compound; symmetry; case; method; result
ordered Cd0.5Zn0.5; P-6m2; -; r2SCAN; "electronic density of states near the Fermi level (within about 0.2 eV) 0.284 states/eV per atom; Fermi velocity averaged over the Fermi surface 12.45 10⁵ m/s"
Mo1 Nb1 W2(010) surface; Cmm2; 6.7 Å thick; PBEsol; electronic density of states near the Fermi level (within about 0.2 eV) 0.958 states/eV per atom
Ni; -; thin (0001)-oriented layer, t ≈ 8 Å, outermost Ni atoms replaced with Fe; PBE; "electronic density of states near the Fermi level (within about 0.2 eV) 1.089 states/eV per atom; spin polarization near the Fermi level -48.18 %; largest local magnetic moment (spin contribution) 2.365 μB"
C1 Nb1(11-20) surface; P6_3/mmc; 7.8 Å thick; r2SCAN; electronic density of states near the Fermi level (within about 0.2 eV) 0.381 states/eV per atom
TiNbB2; Pmn21; (100) surface, 6.2 Å film; PBE; electronic density of states near the Fermi level (within about 0.2 eV) 0.593 states/eV per atom
Co1 Fe2 Mn1 Ni2(001) surface; P2/m; 6.1 Å thick; PBE; "electronic density of states near the Fermi level (within about 0.2 eV) 0.753 states/eV per atom; spin polarization near the Fermi level -36.12 %; largest local magnetic moment (spin contribution) 3.242 μB"
Hf1 Pt1 Si2; Pmc2_1; -; LDA; electronic density of states near the Fermi level (within about 0.2 eV) 0.497 states/eV per atom
Co1 Ge2 Pd1(100) surface; Pmn2_1; 8.5 Å thick; r2SCAN; electronic density of states near the Fermi level (within about 0.2 eV) 0.559 states/eV per atom
C1 N1 Zr3; -; thin (0001)-oriented layer, t ≈ 10 Å, outermost C atoms replaced with Si; PBE; electronic density of states near the Fermi level (within about 0.2 eV) 0.823 states/eV per atom
As2 La1 Pd2; I4/mmm; -; WC; electronic density of states near the Fermi level (within about 0.2 eV) 0.333 states/eV per atom
Hf1 N3 Ta1 Ti1; P3m1; -; LDA; electronic density of states near the Fermi level (within about 0.2 eV) 0.371 states/eV per atom
kotulskite (PdTe); P6_3/mmc; -; LDA; electronic density of states near the Fermi level (within about 0.2 eV) 0.495 states/eV per atom